Compound & Case & Functional & Remark & Result \\
\hline
cleavage of the Si–F bond in SiF3-F by aqueous H3PO4 & 1 M etchant, 3 more waters treated explicitly, associative channel & ωB97M-V/SMD//B3LYP-D4 & this method missed its lab check & reactant-complex free energy at 25 °C, referenced to the free reactants 29.6 kJ/mol; Gibbs free energy difference ΔG at 25 °C of transition state 1 (Si-O formation accompanied by H transfer) with respect to the sum of the isolated reactants 36.9 kJ/mol; Gibbs free energy of the first intermediate (adduct) relative to the separated reactants at 25 °C -8.4 kJ/mol; ΔG(separated reactants → transition state 2) for forming the Si–O bond at 25 °C 7.0 kJ/mol; G(INT2, adduct) − G(separated reactants) at 25 °C -20.9 kJ/mol; Gibbs free energy of TS3 (Si-F bond cleavage and H transfer) relative to the separated reactants at 25 °C 36.1 kJ/mol \\
aqueous cleavage of the Si-C bond of Si(OH)3-CH2OH (a cluster model of a low-k film, as made or after a plasma) by OH⁻ & 1 M etchant, 3 more waters treated explicitly, associative channel & ωB97M-V/SMD//B3LYP-D4 & this method missed its lab check & reactant-complex free energy at 25 °C, referenced to the free reactants -7.3 kJ/mol; free energy of the Si–O bond-forming transition state TS1 relative to the isolated reactants at 25 °C 37.5 kJ/mol; ΔGIM relative to the sum of the isolated reactants (adduct intermediate, T = 25 °C) 7.2 kJ/mol; ΔG_TS2 relative to the free reactants (Si-C breaking with H transfer, T = 25 °C) 103.0 kJ/mol; relative Gibbs energy of the post-reaction complex (25 °C, separated reactants as zero) -122.9 kJ/mol \\
the aqueous cleavage of the Si-N bond of Si(OPO(OH)2)(OH)2-NHSiH3 (a cluster model of nitride in phosphoric acid) by H3PO4 & 3 further explicit waters, etchant at 1 mol/L, associative path & PBE0-D3(BJ)/SMD//B3LYP-D4 & this method missed its lab check & reactant-complex free energy at 25 °C, referenced to the free reactants -17.3 kJ/mol; Gibbs energy change at 25 °C on going from the separated reactants to transition state 1 (Si-O formation accompanied by 2 H transfers) -2.2 kJ/mol; ΔGIM relative to the sum of the isolated reactants (adduct intermediate, T = 25 °C) -38.3 kJ/mol; Gibbs free energy change ΔG on going from the separated reactants to the second TS (Si–N scission) at 25 °C -10.6 kJ/mol; relative Gibbs energy of the post-reaction complex (25 °C, separated reactants as zero) -84.2 kJ/mol \\
the aqueous cleavage of the In-P bond of InCl2(H2O)-PH2 (a cluster model of InP) by acid hydrolysis with H3O⁺ & 3 further explicit waters, etchant at 1 mol/L, hydrolysis & ωB97M-V/SMD//B3LYP-D4 & this method missed its lab check; includes the metal's uptake of water; the metal may hold too few waters & reactant-complex free energy at 25 °C, referenced to the free reactants 26.2 kJ/mol; G(TS1) − G(separated reactants) for H transfer at 25 °C 78.7 kJ/mol; free energy ΔG of the uncleaved intermediate (no group other than water added to the metal) measured from the separate reactants at 25 °C 2.4 kJ/mol; Gibbs free energy change ΔG on going from the separated reactants to the second TS (In–P scission) at 25 °C 15.4 kJ/mol; relative Gibbs energy of the post-reaction complex (25 °C, separated reactants as zero) 3.9 kJ/mol \\
aqueous cleavage of the Ge-O bond of Ge(OH)3-OSiH3 (a cluster model of SiGe's oxide) by two HF & associative reaction path, 1 M etchant as a preformed complex, 3 added explicit waters & LC-ωPBE-D3(BJ)/SMD//B3LYP-D4 & this method missed its lab check & reactant-complex free energy at 25 °C, referenced to the free reactants 31.7 kJ/mol; Gibbs free energy difference ΔG at 25 °C of transition state 1 (Ge-F formation accompanied by H transfer) with respect to the sum of the isolated reactants 44.1 kJ/mol; Gibbs free energy of the first intermediate (adduct) relative to the separated reactants at 25 °C 25.3 kJ/mol; ΔG(TS2, 2 H transfers) vs. separated reactants at 25 °C 27.7 kJ/mol; G(INT2, adduct) − G(separated reactants) at 25 °C 9.6 kJ/mol; TS3 free energy relative to the reactants at infinite separation (Ge-F bond-forming step with H transfer, T = 25 °C) 51.9 kJ/mol \\
aqueous cleavage of the Si-Si bond of SiH3-SiH3 (a cluster model of silicon) by two HF & direct mechanism with no adduct intermediate, 3 additional explicit waters, preformed etchant complex at 1 mol/L & PBE0-D3(BJ)/SMD//B3LYP-D4 & this method missed its lab check & reactant-complex free energy at 25 °C, referenced to the free reactants 27.1 kJ/mol; ΔG(separated reactants → TS, 25 °C) for concerted Si–F formation, Si–Si cleavage and 5 H transfers 119.7 kJ/mol; relative Gibbs energy of the post-reaction complex (25 °C, separated reactants as zero) -34.2 kJ/mol \\
aqueous cleavage of the B-N bond of B(OH)2-NHBH2 (a cluster model of boron nitride) by water (helped by H3PO4) & 1 M etchant, 3 more waters treated explicitly, associative channel & r2SCAN-D4/SMD//B3LYP-D4 & this method missed its lab check & reactant-complex free energy at 25 °C, referenced to the free reactants 18.0 kJ/mol; free energy of the B–O bond-forming transition state TS1 relative to the isolated reactants at 25 °C 58.5 kJ/mol; Gibbs free energy of the first intermediate (adduct) relative to the separated reactants at 25 °C 54.6 kJ/mol; ΔG(TS2, 2 H transfers) vs. separated reactants at 25 °C 65.9 kJ/mol; G(INT2, adduct) − G(separated reactants) at 25 °C 52.3 kJ/mol; relative Gibbs energy of the post-reaction complex (25 °C, separated reactants as zero) -16.6 kJ/mol \\
aqueous Si-O scission with F⁻ as the etching species (Si(OH)3-OSi(OH)3 cluster for SiO2) & 1 M etchant, 4 more waters treated explicitly, associative channel & LC-ωPBE-D3(BJ)/SMD//B3LYP-D4 & this method missed its lab check & reactant-complex free energy at 25 °C, referenced to the free reactants -7.9 kJ/mol; free energy of the Si–F bond-forming transition state TS1 relative to the isolated reactants at 25 °C 28.1 kJ/mol; ΔGIM relative to the sum of the isolated reactants (adduct intermediate, T = 25 °C) 10.0 kJ/mol; Gibbs free energy change ΔG on going from the separated reactants to the second TS (Si–O scission) at 25 °C 56.2 kJ/mol; relative Gibbs energy of the post-reaction complex (25 °C, separated reactants as zero) 24.4 kJ/mol \\
the aqueous cleavage of the Si-Ge bond of SiHF2-GeH3 (a cluster model of SiGe) by HF2⁻ & 3 further explicit waters, etchant at 1 mol/L, associative path & LC-ωPBE-D3(BJ)/SMD//B3LYP-D4 & this method missed its lab check & reactant-complex free energy at 25 °C, referenced to the free reactants 29.8 kJ/mol; Gibbs free energy of the first intermediate (adduct) relative to the separated reactants at 25 °C 0.0 kJ/mol; Gibbs free energy of TS2 (Si–F bond formation with H transfer) relative to the separated reactants at 25 °C 30.7 kJ/mol; G(INT2, adduct) − G(separated reactants) at 25 °C 27.3 kJ/mol; TS3 free energy vs. free reactants (Si-Ge bond rupture, 25 °C) 60.4 kJ/mol; free energy of the third intermediate, with the bond cleaved and a new group attached to the centre, with respect to the isolated reactants at 25 °C 15.8 kJ/mol \\
Si–O bond cleavage by aqueous HF2⁻ in the low-k organosilicate cluster model Si(CH3)2F-OSiH3 & 1 M etchant, 3 more waters treated explicitly, associative channel & LC-ωPBE-D3(BJ)/SMD//B3LYP-D4 & this method missed its lab check & reactant-complex free energy at 25 °C, referenced to the free reactants 36.1 kJ/mol; free energy of the Si–F bond-forming transition state TS1 relative to the isolated reactants at 25 °C 58.7 kJ/mol; ΔGIM relative to the sum of the isolated reactants (adduct intermediate, T = 25 °C) 54.5 kJ/mol; Gibbs free energy of TS2 (Si–O bond cleavage with H transfer) relative to the separated reactants at 25 °C 66.9 kJ/mol; relative Gibbs energy of the post-reaction complex (25 °C, separated reactants as zero) 39.8 kJ/mol \\
In–O bond rupture upon OH⁻ attack on the In-silicate model compound In(OH)2(H2O)-OSi(OH)3 in aqueous media & extra explicit H2O: 3, etchant: 1 mol/L, reaction type: hydrolysis & r2SCAN-D4/SMD//B3LYP-D4 & this method missed its lab check; includes the metal's uptake of water; the metal may hold too few waters; forms with a further bridge, which can be much lower, were left out & reactant-complex free energy at 25 °C, referenced to the free reactants -69.4 kJ/mol; ΔG‡ (In–O cleavage, 25 °C, vs. separated reactants) -44.1 kJ/mol; relative Gibbs energy of the post-reaction complex (25 °C, separated reactants as zero) -50.7 kJ/mol \\
the aqueous cleavage of the Si-N bond of Si(NH2)2(OH)-NHSiH3 (a cluster model of silicon nitride) by two HF & 3 further explicit waters, etchant at 1 mol/L, its parts already together, associative path & r2SCAN-D4/SMD//B3LYP-D4 & this method missed its lab check & reactant-complex free energy at 25 °C, referenced to the free reactants -18.9 kJ/mol; free energy of the Si–F bond-forming transition state TS1 relative to the isolated reactants at 25 °C 2.0 kJ/mol; Gibbs free energy of the first intermediate (adduct) relative to the separated reactants at 25 °C -52.9 kJ/mol; ΔG(TS2, 3 H transfers) vs. separated reactants at 25 °C -49.3 kJ/mol; G(INT2, adduct) − G(separated reactants) at 25 °C -77.7 kJ/mol; ΔG(TS3, Si–F formation) vs. separated reactants at 25 °C -53.1 kJ/mol \\
Si–O bond cleavage in Si(CH3)3-OCH2CH3 by H2O in the aqueous phase & pure water, 3 explicit water molecules added, direct reaction, no adduct formed & ωB97M-V/C-PCM//B3LYP-D4 & this method missed its lab check & reactant-complex free energy at 25 °C, referenced to the free reactants 26.4 kJ/mol; Gibbs energy of activation Δ‡G at 25 °C referenced to the separated reactants (Si–O bond making and breaking, 4 hydrogen transfers) 150.7 kJ/mol; relative Gibbs energy of the post-reaction complex (25 °C, separated reactants as zero) 15.2 kJ/mol \\
oxidation of the Ge–Ge bond in the germanium cluster model GeH(GeH3)F–GeH3 by HO2⁻ in aqueous solution & stepwise oxidation mechanism, 3 additional explicit waters, etchant concentration 1 mol/L & ωB97M-V/C-PCM//B3LYP-D4 & this method missed its lab check & reactant-complex free energy at 25 °C, referenced to the free reactants 34.3 kJ/mol; ΔGIM relative to the sum of the isolated reactants (adduct intermediate, T = 25 °C) -22.5 kJ/mol; ΔG(TS2) vs. separated reactants (Ge–O forming, Ge–Ge and O–O breaking, 25 °C) 66.0 kJ/mol; relative Gibbs energy of the post-reaction complex (25 °C, separated reactants as zero) -378.1 kJ/mol \\
reaction of the NH2O⁻ anion with Si(OH)3–OSiH3 (model compound for SiO2) that cleaves the Si–O linkage in water & 1 M etchant, 3 more waters treated explicitly, associative channel & DLPNO-CCSD(T)/CBS//B3LYP-D4 plus ωB97M-V/SMD solvation & this method missed its lab check & reactant-complex free energy at 25 °C, referenced to the free reactants -30.3 kJ/mol; free energy of the Si–O bond-forming transition state TS1 relative to the isolated reactants at 25 °C 11.9 kJ/mol; ΔGIM relative to the sum of the isolated reactants (adduct intermediate, T = 25 °C) -3.1 kJ/mol; Gibbs free energy change ΔG on going from the separated reactants to the second TS (Si–O scission) at 25 °C 29.5 kJ/mol; relative Gibbs energy of the post-reaction complex (25 °C, separated reactants as zero) -8.0 kJ/mol \\
Si-O bond breaking by F⁻ in the water-solvated Si(CH3)2(OH)-OSiH3 cluster model of a low-dielectric-constant organosilicate & 1 M etchant, 3 more waters treated explicitly, associative channel & PBE0-D3(BJ)/SMD//B3LYP-D4 & this method missed its lab check & reactant-complex free energy at 25 °C, referenced to the free reactants 25.3 kJ/mol; free energy of the Si–F bond-forming transition state TS1 relative to the isolated reactants at 25 °C 73.0 kJ/mol; ΔGIM relative to the sum of the isolated reactants (adduct intermediate, T = 25 °C) 70.5 kJ/mol; Gibbs free energy change ΔG on going from the separated reactants to the second TS (Si–O scission) at 25 °C 82.1 kJ/mol; relative Gibbs energy of the post-reaction complex (25 °C, separated reactants as zero) 34.4 kJ/mol \\